Computed values

Crystal, Space group, System, Functional, Remark, Defect formation energy [eV]
V4SbSe8, I-4m2, "neutral V-on-Se antisite (7-fold site), 26-atom cell, from the pure elements", r²SCAN, doubtful: it includes the strain energy of another functional's geometry, 0.67
Cs2NaTiF6, Fm-3m, "neutral Ti interstitial, 30-atom cell, from the pure elements", HSE06, doubtful: it includes the strain energy of another functional's geometry, 5.07